Computed values

PBEsol + Landauer transport gives the C54 TiSi2 (113) twin boundary with P substituting for Ti (2.79 solute atoms nm⁻², cell setting with a shortest and c longest) (remark: the same calculation in r2SCAN missed its lab check on pure metals' clean boundaries; may not be converged) a solute contribution to the specific grain boundary resistance of 0.73 fΩ m², a specific resistance of 2.39 fΩ m², a 1 − T̄ (T̄ = mean electron transmission probability) of 58.9 % and a Landauer–Büttiker conductance per unit area of 0.2464 ×10¹⁵ S/m².
r2SCAN+rVV10 predicts that Pbca Hf0.5Zr0.5O2 doped with 6.25% Sn on the cation sublattice plus 1.56% uncompensated vacancies on the O sublattice (stress-free, Hf15Zr15Sn2O63 SQS supercell, one configuration) has a CN_eff(Sn) of 6.2, an average bond length of Sn of 2.218 Å, a CN_eff(Hf) of 6.8, an average bond length of Hf of 2.132 Å, a CN_eff(Zr) of 6.7 and an average bond length of Zr of 2.145 Å.
r2SCAN+rVV10 gives a free-standing (111) film of 5 cation layers cut from monoclinic (P21/c) Hf0.5Zr0.5O2 (Hf and Zr in alternate planes, at +3% biaxial strain, bare) (remark: not checked against measurements; the k-mesh can miss a band edge) an ionisation potential averaged over the two faces of 7.02 eV, an EA (average of both surfaces) of 2.79 eV and a theoretical Eg (counting any surface states) of 4.23 eV.
HSE06 predicts that Ba_Si in zinc-blende Ge0.5Si0.5 (remark: not converged with the cell's size; a charge may not be stable; unreliable, as a larger cell changes the relaxation energy greatly) has an average vibrational quantum for hole capture by a center of charge -1 of 20 meV.
PBE0-D3(BJ)//ωB97X-D3(BJ) predicts that the gas-phase dissociative electron attachment e⁻ + InH(NMe2)2 → In(NMe2)2⁻ + H (remark: not checked against measurements) has a thermodynamic threshold energy at 0 K of 0.88 eV.
HSE06 ΔSCF on r2SCAN+rVV10 geometries predicts that a Mo atom (in MoO2; bonded to 2 O, and to 2 O of the surface) of the adsorbed product of the step MoO2Cl* → MoO2* + Cl* (earlier: MoO2Cl2 dissociates at its bond to Cl) on bare anatase TiO2(101) (coverage 0.86 per nm²) (remark: its lab check passed, but had no case like this; its calibration, in a metal, may not carry over; the product may have lower forms; functionals disagree widely; less sure for a transition metal in a compound) has a Mo 3d5/2 BE (vs. E_vac of the adsorbate-free surface, one-point calibration to experiment) of 238.34 eV.
LAK gives Pd5Ga3 in Pbam (r2SCAN structure, axes c < a < b) an average carrier speed at the Fermi level of 5.15 ×10⁵ m/s.
rev-vdW-DF2//r2SCAN+rVV10 gives the reaction [C5H7O2]* + MoO2Cl2 → Cl* + [C5H7O2]MoO2Cl* at a full inhibitor layer of acetylacetone (enol) (bound by Hacac + OH* → C5H7O2* + H2O; 3.0 per nm²) on hydroxylated m-ZrO2(-111) with 4.5 × 10¹⁴ bridging OH/cm² (simulation cell cross-section 1.33 nm²) (remark: not checked against measurements) a ΔE, separated reactants → adsorbed products of -0.19 eV.
PBEsol ΔSCF on r2SCAN+rVV10 geometries gives a surface Si atom (bonded to 4 Ni and Si; level with the surface's top heavy atom; one of 4 alike) of clean NiSi(010) surface (indexed in Pnma with b as the shortest axis) (remark: its lab check passed, but had no case like this; the thin slab distorts; the surface is metastable, as it has a lower form) an EB(Si 2p3/2) (EF = 0, calibrated to one experimental line) of 99.27 eV and a Si 2p3/2 binding energy shift relative to the substrate peak of -0.49 eV.
transition-state theory on r2SCAN+rVV10 predicts that Mo(CO)6 adsorbed on a full inhibitor layer of butyl(dimethylamino)dimethylsilane (bound by SiMe2(nBu)(NMe2) → SiC8H20N* + ½ H2; 2.0 per nm²), less one molecule per cell, on clean W(110) (simulation cell cross-section 1.48 nm²) (remark: not checked against measurements; its electronic state is in doubt; with estimated vibrations) has an Arrhenius parameter Ea of molecular desorption at 250 °C of 0.49 eV, a lg(A/s⁻¹) for desorption of the undissociated molecule, T = 250 °C of 16.4, a lg(k_des/s⁻¹), molecular desorption, T = 150 °C of 10.6, a lg(k_des/s⁻¹), molecular desorption, T = 250 °C of 11.7 and a lg(k_des/s⁻¹), molecular desorption, T = 350 °C of 12.5.
optB88-vdW//r2SCAN+rVV10 predicts that an inhibitor layer of aniline (bound by aniline → C6H6N* + ½ H2) on clean Cu(100) (simulation cell cross-section 1.01 nm²) (remark: r2SCAN+rVV10 missed its lab check on layers' densities and losses) has a reaction energy per added molecule from 0 to 1 per nm² of -0.54 eV, a reaction energy per added molecule from 1 to 2 per nm² of -0.54 eV, a reaction energy per added molecule from 2 to 3 per nm² of -0.69 eV, a reaction energy per added molecule from 3 to 3.9 per nm² of -0.86 eV and a reaction energy per added molecule from 3.9 to 4.9 per nm² of 0.36 eV.
harmonic transition-state theory on optB88-vdW//rev-vdW-DF2 gives BF* + H* → HF* + B* on Ru(0001) (remark: the same calculation in rev-vdW-DF2 missed its lab check on barriers) a log10 of the forward rate constant in s⁻¹ at 200 °C, per site at unit coverages of -13.2, a log10 of the forward rate constant in s⁻¹ at 300 °C, per site at unit coverages of -8.6, a log10 of the forward rate constant in s⁻¹ at 400 °C, per site at unit coverages of -5.3 and a log10 of the reverse rate constant in s⁻¹ at 300 °C, per site at unit coverages of 9.2.
r2SCAN on r2SCAN+rVV10 geometries predicts that an (010)-oriented 180° domain boundary in polar orthorhombic Hf0.125Zr0.875O2, space group Pca2_1 (tetragonal distortion pattern reversed across the wall, polar layers aligned, Pbca-like at the wall, single random configuration of 168 sites) (remark: not checked against measurements) has a domain wall energy of -11 mJ/m² and a mean barrier for the wall to move one step, held flat (with oxygen staying in its cation tetrahedron) of 520 mJ/m².
PBEsol (partly with r2SCAN force constants) + T-matrix and Boltzmann transport predicts that H_O in rutile SnO2 (charge state +1, free-carrier scattering neglected, defect concentration 1 × 10²⁰ cm⁻³, directionally averaged) (remark: the same calculation in r2SCAN missed its lab check on dopants that give free carriers; the defect's scattering is probably a little low; rough, as a distortion around the defect is nearly unstable) has a κL at 200 K of 37.6 W/(m K), a κL at 400 K of 20.2 W/(m K) and a κL at 600 K of 13.8 W/(m K).
rev-vdW-DF2 gives I in place of one Si atom in the top plane of the Si-terminated tetragonal MoSi2(112) surface (I relaxes off the site) (remark: this method missed its lab check on pure metals) an I_Si defect formation energy with chemical potentials fixed by gas-phase HI minus ½ H2 for I and the elemental solid for Si of -0.72 eV and an E_seg (vs. equivalent site 4.4 Å deep, negative when this site is preferred) of -4.30 eV.
r2SCAN+rVV10 gives interstitial Ta in 3R-MoS2 in R3m (remark: the spin is unsure; a lower state may be missing) a number of singly occupied orbitals in the +3 charge state of 2, a number of singly occupied orbitals in the +1 charge state of 0.0, a number of singly occupied orbitals in the 0 charge state of 1, a local magnetic moment on the Ta atom in charge state +3, within its PAW sphere of 1.04 Bohr magnetons and a local magnetic moment on the Ta atom in charge state 0, within its PAW sphere of 0.20 Bohr magnetons.
r2SCAN+rVV10//rev-vdW-DF2 gives the AlH3* + ScCl3* → AlH3Cl* + ScCl2* step on the (111) surface of Al3Sc with mixed Al/Sc termination (remark: the same calculation in rev-vdW-DF2 missed its lab check; the saddle is only one stage's, and another may be higher; DFT didn't follow the whole path; the top lies below the separated reactants or products) an activation energy relative to the separately adsorbed reactants of 0.61 eV.
r2SCAN-D4//PBE0-D3(BJ) gives the gas-phase reaction BH2(NCO) → BH + HNCO (remark: not checked against measurements; the program warned about an electronic state) a ΔH(298 K) of reaction of 481.8 kJ mol⁻¹.
PBEsol + a wind-force scattering model predicts that the jump of one solute Ru atom into a neighboring Au vacancy in Au in Fm-3m (2.92 Å jump with fractional vector 0, 0.5, 0.5) (remark: the same calculation in r2SCAN missed its lab check; the functionals differ widely; not relaxed in its magnetic state; may depend on the cell's size) has an electromigration wind-force coefficient K, Z*_wind × ρ, with j parallel to the jump vector (negative = force in the direction of electron flow) of -583 μΩ·cm.
PBEsol on r2SCAN geometries gives glide on (11-22) with slip vector 1/3[-1-123] in Sc in P63/mmc (remark: not checked against measurements) an unstable stacking fault energy γ_usf with in-plane relaxation also allowed of 683 mJ/m².
ωB97M-V//ωB97X-D3(BJ) predicts that gaseous IrCp(OH2) (name: aqua(cyclopentadienyl)iridium) has an Ir 6s character of the excess-electron orbital in the fragmented anion of 73 %, a C 2p character of the excess-electron orbital in the fragmented anion of 5 %, an Ir 5d character of the excess-electron orbital in the fragmented anion of 4 %, an excess-electron MO character beyond the occupied free-atom AO shells in the dissociated anion of 14 % and a root-mean-square (RMS) radius of the attached electron's orbital in the fragmented anion of 2.0 Å.
r2SCAN gives a-InGaZnO4 with interstitial O (charge -2, as an oxide ion, with O bonded to Ga at 1.82 Å, Zn at 1.90 Å, Zn at 1.96 Å) (remark: a learned potential made the glass) a highest harmonic vibrational frequency of the defect atoms (host fixed) of 671 cm⁻¹ and a Bader charge on that O atom of -1.32 e.
ωB97M-V//ωB97X-D3(BJ) predicts that the gas-phase ion-pair formation e⁻ + GeCl2(NCMe) → GeCl2⁻ + MeCN⁺ + e⁻ (NCMe: acetonitrile) (remark: not checked against measurements) has a thermodynamic threshold energy at 0 K of 10.92 eV.
r2SCAN+rVV10 predicts that the band of the bend of OH bonded to Si (mixed with the Si-O stretch of OH bonded to Si; motion of the slab's own bonds; the higher in wavenumber of 2 such; one mode per cell) at the reacting site before the step O-H* + SiPh(OMe)3 → O-SiPh(OMe)2* + MeOH on amorphous SiO2 surface carrying 4.1 × 10¹⁴ OH/cm² (supercell cross-section 1.5 nm²) (remark: such values missed their lab check in r2SCAN+rVV10; one small patch, and a learned potential made the glass; less sure, as it couples to atoms that were held) has a vibrational frequency in the harmonic approximation of 868 cm⁻¹.